First-principles data

HI adsorbed on Mo(110) with a precoverage of 3.6 PF$_3$ nm⁻², 1.12 nm² surface supercell
functional: optB88-vdW//rev-vdW-DF2
remark: the same calculation in rev-vdW-DF2 missed its lab check on clean surfaces
adsorption energy ΔE$_{ads}$ (exothermic negative): -1.05 eV

clean Ru(0001), band of the W-F stretch of F bonded to Ru and W (the higher in wavenumber of 2 such; one mode per cell) at the reacting site before the step WF5* → WF4* + F* (earlier: WF6 dissociates at its bond to F), 1.0 nm² supercell
functional: GGA-PBEsol
remark: such values missed their lab check in r2SCAN+rVV10
band position (harmonic approximation): 424 1/cm